Calculations on a F adatom on Ir(111) with r2SCAN+rVV10 yield a nearest-neighbour distance to Ir at the preferred adsorption site of 1.95 angstrom, a perpendicular height over the clean surface's highest atom, in the most favorable site of 2.00 angstrom, a Bader charge q in the most favorable site of -0.60 e and an adatom local spin magnetic moment, magnitude, by Hirshfeld analysis at the energetically most favourable site of 0.00 μ_B.